hexagonal Ga2S3, selenium incorporated on the gallium sublattice (site 1 of 2), 1 in 12; DFT (LDA) (remark: doubtful: it includes the strain energy of another functional's geometry); energy of substitution 3.3 eV